First-principles data

- bismuth rhodium telluride BiRhTe [P2₁3, No. 198], temperature: 600, bands: hse06, doping: 19: Boltzmann transport at a constant relaxation time (r2SCAN's bands fitted to HSE06's, without spin-orbit coupling) Seebeck coefficient with 10¹⁹ electrons per cm³ at 600 K from the bands alone -137 μV/K, conductivity mass with 10¹⁹ electrons per cm³ at 600 K 0.84 mₑ, complexity factor with 10¹⁹ electrons per cm³ at 600 K 3.5, peak power factor with electrons at 600 K for 10 fs 48.7 μW/(cm K²), peak power factor with electrons at 600 K for 10 fs along the best axis 48.7 μW/(cm K²), ratio of the best axis's peak power factor with electrons at 600 K to the worst axis's at that doping 1.0